Formula	System	Theory	Remark	Result
gas-phase protolysis ScCp2Cl + HI → ScCpClI + CpH	-	transition-state theory with Eckart tunneling on r2SCAN-D4//ωB97X-D3(BJ)	the same calculation in ωB97M-V missed its lab check on rates	decadic logarithm of the reaction rate constant in cm³ per molecule per second at 100 °C in the high-pressure limit -13.2; decadic logarithm of the reaction rate constant in cm³ per molecule per second at 200 °C in the high-pressure limit -13.4; decadic logarithm of the reaction rate constant in cm³ per molecule per second at 300 °C in the high-pressure limit -13.5; decadic logarithm of the reaction rate constant in cm³ per molecule per second at 400 °C in the high-pressure limit -13.6
SiHI2 + CHF3 abstraction channel of the gas-phase SiH2I2 + CF3 reaction	-	transition-state theory with Eckart tunneling on PW6B95-D3(BJ)//ωB97X-D3(BJ)	-	decadic logarithm of the reaction rate constant in cm³ per molecule per second at 100 °C in the high-pressure limit -14.3; decadic logarithm of the reaction rate constant in cm³ per molecule per second at 200 °C in the high-pressure limit -14.1; decadic logarithm of the reaction rate constant in cm³ per molecule per second at 300 °C in the high-pressure limit -14.0; decadic logarithm of the reaction rate constant in cm³ per molecule per second at 400 °C in the high-pressure limit -13.8
formation of CH3Si(CH3)2SiClF2 from SiCl(CH3)3 and SiF2 via gas-phase insertion	-	transition-state theory with Eckart tunneling on r2SCAN-D4//ωB97X-D3(BJ)	the same calculation in ωB97M-V missed its lab check on rates; may be far slower at low pressure	decadic logarithm of the reaction rate constant in cm³ per molecule per second at 100 °C in the high-pressure limit -21.5; decadic logarithm of the reaction rate constant in cm³ per molecule per second at 200 °C in the high-pressure limit -20.1; decadic logarithm of the reaction rate constant in cm³ per molecule per second at 300 °C in the high-pressure limit -19.1; decadic logarithm of the reaction rate constant in cm³ per molecule per second at 400 °C in the high-pressure limit -18.5
gas-phase formation of Nb(OH)2Cl3 and HCl from Nb(OH)Cl4 and H2O by protonolysis	-	transition-state theory with Eckart tunneling on PBE0-D3(BJ)//ωB97X-D3(BJ)	the same calculation in ωB97M-V missed its lab check on rates	decadic logarithm of the reaction rate constant in cm³ per molecule per second at 100 °C in the high-pressure limit -14.8; decadic logarithm of the reaction rate constant in cm³ per molecule per second at 200 °C in the high-pressure limit -14.5; decadic logarithm of the reaction rate constant in cm³ per molecule per second at 300 °C in the high-pressure limit -14.3; decadic logarithm of the reaction rate constant in cm³ per molecule per second at 400 °C in the high-pressure limit -14.2
gas-phase oxidative addition TaHCp2 + Si2H6 → TaH(SiH3)2Cp2	-	transition-state theory with Eckart tunneling on PBE0-D3(BJ)//ωB97X-D3(BJ)	the same calculation in ωB97M-V missed its lab check on rates; spin-contaminated; needs a change of spin, so may be far slower; may be far slower at low pressure; strong spin-orbit coupling is left out	log10 of the HPL rate coefficient (cm³ molecule⁻¹ s⁻¹) on the singlet PES at 100 °C -18.9; log10 of the HPL rate coefficient (cm³ molecule⁻¹ s⁻¹) on the singlet PES at 200 °C -18.1; log10 of the HPL rate coefficient (cm³ molecule⁻¹ s⁻¹) on the singlet PES at 300 °C -17.5; log10 of the HPL rate coefficient (cm³ molecule⁻¹ s⁻¹) on the singlet PES at 400 °C -17.1
gas-phase abstraction Co(Me-amd)2 + H → Co(CH3NC(CH2)NCH3)(Me-amd) + H2	Me-amd: N,N'-dimethylacetamidinate	transition-state theory with Eckart tunneling on PW6B95-D3(BJ)//ωB97X-D3(BJ)	not checked against measurements	decadic logarithm of the reaction rate constant in cm³ per molecule per second at 100 °C in the high-pressure limit -14.0; decadic logarithm of the reaction rate constant in cm³ per molecule per second at 200 °C in the high-pressure limit -13.4; decadic logarithm of the reaction rate constant in cm³ per molecule per second at 300 °C in the high-pressure limit -12.9; decadic logarithm of the reaction rate constant in cm³ per molecule per second at 400 °C in the high-pressure limit -12.5
gas-phase silylation MnCp2 + SiH4 → Mn(SiH3)Cp + CpH	-	transition-state theory with Eckart tunneling on PBE0-D3(BJ)//ωB97X-D3(BJ)	not checked against measurements; a ground state's spin is unsure	decadic logarithm of the reaction rate constant in cm³ per molecule per second at 100 °C in the high-pressure limit -27.8; decadic logarithm of the reaction rate constant in cm³ per molecule per second at 200 °C in the high-pressure limit -24.5; decadic logarithm of the reaction rate constant in cm³ per molecule per second at 300 °C in the high-pressure limit -22.4; decadic logarithm of the reaction rate constant in cm³ per molecule per second at 400 °C in the high-pressure limit -20.8
the gas-phase abstraction RhCl(CO)2 + GeH3 → Rh(CO)2 + GeH3Cl	-	transition-state theory with Eckart tunneling on r2SCAN-D4//ωB97X-D3(BJ)	not checked against measurements; in ωB97M-V at 300 °C it's limited by collisions, so only an upper bound; overstated, as the saddle lies below the reactants	decadic logarithm of the reaction rate constant in cm³ per molecule per second at 100 °C in the high-pressure limit -9.8; decadic logarithm of the reaction rate constant in cm³ per molecule per second at 200 °C in the high-pressure limit -9.8; decadic logarithm of the reaction rate constant in cm³ per molecule per second at 300 °C in the high-pressure limit -9.8; decadic logarithm of the reaction rate constant in cm³ per molecule per second at 400 °C in the high-pressure limit -9.8
homogeneous gas reaction in which SnH2(CH3)2 and SiH4 swap ligands to yield SnH3(CH3) and SiH3CH3	-	transition-state theory with Eckart tunneling on PW6B95-D3(BJ)//ωB97X-D3(BJ)	not checked against measurements	decadic logarithm of the reaction rate constant in cm³ per molecule per second at 100 °C in the high-pressure limit -49.2; decadic logarithm of the reaction rate constant in cm³ per molecule per second at 200 °C in the high-pressure limit -41.6; decadic logarithm of the reaction rate constant in cm³ per molecule per second at 300 °C in the high-pressure limit -36.6; decadic logarithm of the reaction rate constant in cm³ per molecule per second at 400 °C in the high-pressure limit -33.0
homogeneous gas reaction in which ZrCl4 and GeH4 swap ligands to yield ZrHCl3 and GeH3Cl	-	transition-state theory with Eckart tunneling on PW6B95-D3(BJ)//ωB97X-D3(BJ)	not checked against measurements	decadic logarithm of the reaction rate constant in cm³ per molecule per second at 100 °C in the high-pressure limit -31.9; decadic logarithm of the reaction rate constant in cm³ per molecule per second at 200 °C in the high-pressure limit -27.9; decadic logarithm of the reaction rate constant in cm³ per molecule per second at 300 °C in the high-pressure limit -25.3; decadic logarithm of the reaction rate constant in cm³ per molecule per second at 400 °C in the high-pressure limit -23.4
protonolysis reaction NbI5 + (CH3)2NNH2 → Nb(CH3N(CH3)NH)I4 + HI in the gas phase	-	transition-state theory with Eckart tunneling on ωB97M-V//ωB97X-D3(BJ)	this method missed its lab check on rates; part of the path wasn't followed, so the barrier may be higher; overstated, as the saddle lies below the reactants	decadic logarithm of the reaction rate constant in cm³ per molecule per second at 100 °C in the high-pressure limit -15.4; decadic logarithm of the reaction rate constant in cm³ per molecule per second at 200 °C in the high-pressure limit -15.6; decadic logarithm of the reaction rate constant in cm³ per molecule per second at 300 °C in the high-pressure limit -15.7; decadic logarithm of the reaction rate constant in cm³ per molecule per second at 400 °C in the high-pressure limit -15.7
the gas-phase ligand exchange SiHCl3 + In(CH3)3 → SiHCl2CH3 + In(CH3)2Cl	-	transition-state theory with Eckart tunneling on PBE0-D3(BJ)//ωB97X-D3(BJ)	not checked against measurements	decadic logarithm of the reaction rate constant in cm³ per molecule per second at 100 °C in the high-pressure limit -26.2; decadic logarithm of the reaction rate constant in cm³ per molecule per second at 200 °C in the high-pressure limit -24.0; decadic logarithm of the reaction rate constant in cm³ per molecule per second at 300 °C in the high-pressure limit -22.5; decadic logarithm of the reaction rate constant in cm³ per molecule per second at 400 °C in the high-pressure limit -21.5
reaction Rh(hfac)(CO)2 + HCl → RhCl(CO)2 + Hhfac in the gas phase	Hhfac: hexafluoroacetylacetone (enol), hfac: hexafluoroacetylacetonate	transition-state theory with Eckart tunneling on PW6B95-D3(BJ)//ωB97X-D3(BJ)	the same calculation in ωB97M-V missed its lab check on rates	decadic logarithm of the reaction rate constant in cm³ per molecule per second at 100 °C in the high-pressure limit -21.1; decadic logarithm of the reaction rate constant in cm³ per molecule per second at 200 °C in the high-pressure limit -19.3; decadic logarithm of the reaction rate constant in cm³ per molecule per second at 300 °C in the high-pressure limit -18.1; decadic logarithm of the reaction rate constant in cm³ per molecule per second at 400 °C in the high-pressure limit -17.3
homogeneous gas reaction in which MoBr4 and SiCl4 swap ligands to yield MoBr3Cl and SiBrCl3	-	transition-state theory with Eckart tunneling on ωB97M-V//ωB97X-D3(BJ)	not checked against measurements; a lower saddle may exist	decadic logarithm of the reaction rate constant in cm³ per molecule per second at 100 °C in the high-pressure limit -30.6; decadic logarithm of the reaction rate constant in cm³ per molecule per second at 200 °C in the high-pressure limit -27.2; decadic logarithm of the reaction rate constant in cm³ per molecule per second at 300 °C in the high-pressure limit -25.0; decadic logarithm of the reaction rate constant in cm³ per molecule per second at 400 °C in the high-pressure limit -23.4
gas-phase oxidative addition of CH3CH2I to Co(CH2CHCH2)(CO)2 to form Co(CH2CHCH2)(C2H5)I(CO)2	-	transition-state theory with Eckart tunneling on PBE0-D3(BJ)//ωB97X-D3(BJ)	the same calculation in ωB97M-V missed its lab check on rates; may be far slower at low pressure; backside and radical paths weren't searched	decadic logarithm of the reaction rate constant in cm³ per molecule per second at 100 °C in the high-pressure limit -31.6; decadic logarithm of the reaction rate constant in cm³ per molecule per second at 200 °C in the high-pressure limit -28.2; decadic logarithm of the reaction rate constant in cm³ per molecule per second at 300 °C in the high-pressure limit -26.0; decadic logarithm of the reaction rate constant in cm³ per molecule per second at 400 °C in the high-pressure limit -24.3
the gas-phase oxidative addition CoH(PF3)3 + Si2H6 → CoH(SiH3)2(PF3)3	-	transition-state theory with Eckart tunneling on PBE0-D3(BJ)//ωB97X-D3(BJ)	the same calculation in ωB97M-V missed its lab check on rates; overstated, as the saddle lies below the reactants; may be far slower at low pressure	decadic logarithm of the reaction rate constant in cm³ per molecule per second at 100 °C in the high-pressure limit -11.6; decadic logarithm of the reaction rate constant in cm³ per molecule per second at 200 °C in the high-pressure limit -12.4; decadic logarithm of the reaction rate constant in cm³ per molecule per second at 300 °C in the high-pressure limit -12.8; decadic logarithm of the reaction rate constant in cm³ per molecule per second at 400 °C in the high-pressure limit -13.2
homogeneous gas reaction in which GeH4 and TiCl4 swap ligands to yield GeH3Cl and TiHCl3	-	transition-state theory with Eckart tunneling on PBE0-D3(BJ)//ωB97X-D3(BJ)	not checked against measurements	decadic logarithm of the reaction rate constant in cm³ per molecule per second at 100 °C in the high-pressure limit -31.6; decadic logarithm of the reaction rate constant in cm³ per molecule per second at 200 °C in the high-pressure limit -27.6; decadic logarithm of the reaction rate constant in cm³ per molecule per second at 300 °C in the high-pressure limit -25.0; decadic logarithm of the reaction rate constant in cm³ per molecule per second at 400 °C in the high-pressure limit -23.1
protonolysis reaction PtF6 + CH3C(O)OH → Pt(CH3C(O)O)F5 + HF in the gas phase	-	transition-state theory with Eckart tunneling on PBE0-D3(BJ)//ωB97X-D3(BJ)	the same calculation in ωB97M-V missed its lab check on rates; overstated, as the saddle lies below the reactants; strong spin-orbit coupling is left out	decadic logarithm of the reaction rate constant in cm³ per molecule per second at 100 °C in the high-pressure limit -14.7; decadic logarithm of the reaction rate constant in cm³ per molecule per second at 200 °C in the high-pressure limit -14.2; decadic logarithm of the reaction rate constant in cm³ per molecule per second at 300 °C in the high-pressure limit -13.9; decadic logarithm of the reaction rate constant in cm³ per molecule per second at 400 °C in the high-pressure limit -13.6
gas-phase formation of MoO2(CH3CH2O)Br and HBr from MoO2Br2 and CH3CH2OH by protonolysis	-	transition-state theory with Eckart tunneling on ωB97M-V//ωB97X-D3(BJ)	this method missed its lab check on rates	decadic logarithm of the reaction rate constant in cm³ per molecule per second at 100 °C in the high-pressure limit -19.0; decadic logarithm of the reaction rate constant in cm³ per molecule per second at 200 °C in the high-pressure limit -18.2; decadic logarithm of the reaction rate constant in cm³ per molecule per second at 300 °C in the high-pressure limit -17.6; decadic logarithm of the reaction rate constant in cm³ per molecule per second at 400 °C in the high-pressure limit -17.2
homogeneous gas reaction in which SiH2F2 and AlH3 swap ligands to yield SiH3F and AlH2F	-	transition-state theory with Eckart tunneling on ωB97M-V//ωB97X-D3(BJ)	not checked against measurements; overstated, as the saddle lies below the reactants	decadic logarithm of the reaction rate constant in cm³ per molecule per second at 100 °C in the high-pressure limit -12.5; decadic logarithm of the reaction rate constant in cm³ per molecule per second at 200 °C in the high-pressure limit -12.6; decadic logarithm of the reaction rate constant in cm³ per molecule per second at 300 °C in the high-pressure limit -12.7; decadic logarithm of the reaction rate constant in cm³ per molecule per second at 400 °C in the high-pressure limit -12.7
gas-phase ligand exchange Mo((CH3)3CN)2Cl2 + SiH3N(CH3)2 → Mo((CH3)3CN)2(N(CH3)2)Cl + SiH3Cl	-	transition-state theory with Eckart tunneling on r2SCAN-D4//ωB97X-D3(BJ)	not checked against measurements	decadic logarithm of the reaction rate constant in cm³ per molecule per second at 100 °C in the high-pressure limit -18.6; decadic logarithm of the reaction rate constant in cm³ per molecule per second at 200 °C in the high-pressure limit -18.1; decadic logarithm of the reaction rate constant in cm³ per molecule per second at 300 °C in the high-pressure limit -17.8; decadic logarithm of the reaction rate constant in cm³ per molecule per second at 400 °C in the high-pressure limit -17.5
the gas-phase protolysis RuCp2 + CH3SH → Ru(CH3S)Cp + CpH	-	transition-state theory with Eckart tunneling on ωB97M-V//ωB97X-D3(BJ)	this method missed its lab check on rates; part of the path wasn't followed, so the barrier may be higher	decadic logarithm of the reaction rate constant in cm³ per molecule per second at 100 °C in the high-pressure limit -39.1; decadic logarithm of the reaction rate constant in cm³ per molecule per second at 200 °C in the high-pressure limit -33.7; decadic logarithm of the reaction rate constant in cm³ per molecule per second at 300 °C in the high-pressure limit -30.1; decadic logarithm of the reaction rate constant in cm³ per molecule per second at 400 °C in the high-pressure limit -27.6
gas-phase oxidative addition NbCp(CO)3 + CH3CH2I → Nb(C2H5)CpI(CO)3	-	transition-state theory with Eckart tunneling on r2SCAN-D4//ωB97X-D3(BJ)	the same calculation in ωB97M-V missed its lab check on rates; may be far slower at low pressure; backside and radical paths weren't searched	decadic logarithm of the reaction rate constant in cm³ per molecule per second at 100 °C in the high-pressure limit -16.1; decadic logarithm of the reaction rate constant in cm³ per molecule per second at 200 °C in the high-pressure limit -16.0; decadic logarithm of the reaction rate constant in cm³ per molecule per second at 300 °C in the high-pressure limit -15.9; decadic logarithm of the reaction rate constant in cm³ per molecule per second at 400 °C in the high-pressure limit -15.8
the gas-phase protolysis Ru(C2H5)Cp(CO)2 + CH3CH2OH → Ru(CH3CH2O)(C2H5)(CO)2 + CpH	-	transition-state theory with Eckart tunneling on PW6B95-D3(BJ)//ωB97X-D3(BJ)	the same calculation in ωB97M-V missed its lab check on rates	decadic logarithm of the reaction rate constant in cm³ per molecule per second at 100 °C in the high-pressure limit -33.1; decadic logarithm of the reaction rate constant in cm³ per molecule per second at 200 °C in the high-pressure limit -29.3; decadic logarithm of the reaction rate constant in cm³ per molecule per second at 300 °C in the high-pressure limit -26.8; decadic logarithm of the reaction rate constant in cm³ per molecule per second at 400 °C in the high-pressure limit -25.1